With PET-OMat-S (machine-learned potential), we obtain for scheelite-type MoBaO4 (ε_biax = +1.5% in the (001) plane) a strain energy per atom of 2.156 meV per atom and an average in-plane stress (tensile positive) of 1.288 GPa.
Calculations on MgGa2HfO6 (R3) with r2SCAN yield a volume of 10 Å3/atom.
Calculations on AlInNSb (P21/m) with PET-OMat-S (machine-learned potential) (remark: without LO-TO splitting) yield a highest Γ-point phonon frequency of 655 cm⁻¹.
With HSE06, we obtain for Mg2Sn3Se2Te3 (Immm) (ε_biax = -0.75% in the (001) plane) a maximum first-shell bond length around tellurium of 3.177 Å and a perpendicular strain ε⊥ along the (001) normal of 0.477 %.
With PET-OMat-S (machine-learned potential), we obtain for VCo4Ge6 (I-42m) (remark: without LO-TO splitting) a highest Γ-point phonon frequency of 334 cm⁻¹.
With MACE-MPA-0 (machine-learned potential), we obtain for Mg2Cd2ZnSe5 (R3m) a ΔEf of -0.8 eV atom⁻¹.
Calculations on cubic FeBaO3 (Pm-3m) with optPBE-vdW yield a density of states within about 0.2 eV of the Fermi energy of 0.250 states/eV per atom, a spin polarization near EF of -21.90 % and a largest atomic spin magnetic moment of 2.847 μ_B.
With r2SCAN, we obtain for Pt2Mo-type VNi2 (Immm) (+2.4% biaxial strain in the (001) plane) (remark: doubtful) a strain energy per atom of 17.08 meV per atom.
With HSE06+D3, we obtain for C16H10ZnN4O2 (P-1) a computed VBM–CBM gap of 3.5 eV.
With PBEsol, we obtain for Sn4SSe3 (Cmmm) a volume of 26 Å3/atom.
With r2SCAN, we obtain for TaCs3Se3Te (Cmc21) a volume of 43 Å3/atom.
Experiment gives unstrained CdSe (P63mc) a hole mass of 0.6 m_e. With mBEEF, we obtain for cubic CdSe (F-43m) (ε_biax = +2.4% in the (110) plane) a mh* (harmonic average over directions) of 0.279 m0, a strain energy per atom of 7.276 meV per atom and an average in-plane stress (tensile positive) of 1.863 GPa.
Calculations on Ru3Ag2Ni7 (P3m1) with PBEsol yield a ΔEf of 0.2 eV atom⁻¹.
With SCAN0, we obtain for NbSr3N3 (Cmcm) (fixed Ca3NbN3 cell) a computed VBM–CBM gap of 2.3 eV.
With PBEsol, we obtain for MgSr3Ba4Ge4 (Pm) (+2.25% equibiaxial strain in (001), other strain components zero) an average in-plane stress (tensile positive) of 1.385 GPa.
Calculations on GaTi4C3 MAX phase (ε_biax = +2% in the (0001) plane) with PET-OMAD-S (machine-learned potential) yield a volume of 12 Å3/atom.
Calculations on TlWOCl4 (C2/m) with rev-vdW-DF2 (remark: doubtful: a missing or small moment may come from starting with too little spin, or none) yield a density of states within about 0.2 eV of the Fermi energy of 0.856 states/eV per atom.
Calculations on Nb5Ta4 (P-3m1) with PET-MAD-S 1.6 (machine-learned potential) yield a ΔEf of 0.0 eV atom⁻¹.
With HSE06, we obtain for In2B4PSb5 (P3m1) (-0.75% biaxial strain in the (0001) plane) a computed VBM–CBM gap of 0.0 eV.
Calculations on Ag4Pd4Mg (I4/mmm) (+3% equibiaxial strain in (110), other strain components zero) with EAM (force field) yield a strain energy per atom of 19.49 meV per atom and an average in-plane stress (tensile positive) of 5.821 GPa.
Calculations on Al6GaIn3As6Sb4 (C2) (-1% [100] uniaxial strain) with r2SCAN yield a mh* (harmonic average over directions) of 0.178 m0, a strain energy per atom of 0.537 meV per atom and a uniaxial stress (tension positive) of -0.623 GPa.
In the lab, KSb (P21/c) shows a band gap of 0.9 eV. With HSE06@PBE, we obtain for KSb (P21/c) a computed VBM–CBM gap of 1.1 eV.
With r2SCAN, we obtain for Ru (uniaxially strained by +1.5% along [11-20], zero transverse strain) a mean nearest-neighbour (NN) spacing of 2.647 Å, a minimum distance from Ru to its nearest neighbors of 2.647 Å and a maximum first-shell bond length around ruthenium of 2.749 Å.
With WC, we obtain for YSc3O6 (R-3) (remark: doubtful: it includes the strain energy of another functional's geometry) a ΔEf of -3.5 eV atom⁻¹.